PET-OMAD-S (machine-learned potential) run on ordered Mo0.5W0.5Rh3 (P-6m2, hexagonal) finished: transverse speed of sound in a polycrystal = 3.098 km/s, elastic Debye temperature = 429.6 K
PBEsol on HSE06 bands+SOC run on NaSrP (F-43m, cubic) finished: electron mobility at 300 K (mean over directions) = 238.9 cm²/(V s)
PET-OMAD-S+D3(BJ) (machine-learned potential) run on GaPS2Se2 (C2, monoclinic) (remark: doubtful: it relaxed to a cell whose proportions differ from the given one's by over 8%) finished: bulk modulus = 30 GPa
GGA-PBEsol run on Li3InAl2S6 (I-4) finished: elastic constant C13 = 39.74 GPa, elastic constant C33 = 60.73 GPa, elastic constant C44 = 30.09 GPa, Poisson's ratio (Hill average) = 0.310, longitudinal speed of sound in a polycrystal = 5.229 km/s, transverse speed of sound in a polycrystal = 2.742 km/s
r2SCAN meta-GGA run on Ba3Sn2O7 (Cmmm, orthorhombic), (001) biaxial strain, ε = -1% finished: lowest optical phonon at the zone centre (negative if imaginary) = 22.05 cm⁻¹, mean electronic relative permittivity = 4.121, long-wavelength refractive index (mean over directions) = 2.030
r2SCAN+rVV10 run on γ-TiAl (P4/mmm), -3% uniaxial strain along [001] finished: density of states within about 0.2 eV of the Fermi level = 0.814 states/eV per atom, mean Fermi velocity = 4.029 10⁵ m/s, energy relative to the unstrained cell = 5.729 meV/atom, uniaxial stress, positive in tension = -3.426 GPa
SevenNet-l3i5 (machine-learned potential) run on MgRh2CuB (P4/mmm, tetragonal) (remark: without LO-TO splitting) finished: highest zone-center phonon = 670 cm-1
HSE06 hybrid DFT run on Sr2CuO2F (R-3m, rhombohedral) finished: calculated smallest direct gap = 4.104 eV
AM05 run on Ru2NiAl2 (I4mm) finished: density of states within about 0.4 eV of the Fermi level = 1.090 states/eV per atom
PET-MAD-S 1.6 (machine-learned potential) run on ordered Ga0.5In0.5N (Pmn21, orthorhombic) finished: formation energy = -0.35 eV/atom
DFT-LDA run on Cs2TaOBrCl4 (I4mm, tetragonal) (remark: doubtful: it includes the strain energy of another functional's geometry) finished: formation energy = -2.05 eV/atom
PET-OMAD-S (machine-learned potential) run on Sc2InN3 (C2/m, monoclinic) finished: lowest optical phonon at the zone centre (negative if imaginary) = 128.7 cm⁻¹
r2SCAN meta-GGA run on Ba2HfOS3 (Immm, orthorhombic) finished: electron effective mass = 0.61 m_e
HSE12s run on Ag2CuGeS4 (I-4, tetragonal), with the lattice vectors of Ag2CuSiS4 finished: calculated band gap = 0.00 eV
CHGNet 0.3.0 (machine-learned potential) run on Ba2RuZnO6 (Fm-3m, cubic), -1% [111] uniaxial strain (remark: not the ground state) finished: volume = 13.6 Å³/atom
r2SCAN meta-GGA run on Rb2AgBiCl6 (Fm-3m) finished: volume = 30.9 Å³/atom